DFT results

Within r²SCAN+rVV10, a neutral vacancy on the carbon sublattice (next to 2 C) in C3 Ge1 Si8 (No. 25) (48-atom supercell) is found to have a mean density of states in a window of roughly ±0.4 eV centred on E$_{F}$ of 0.248 states/eV per atom.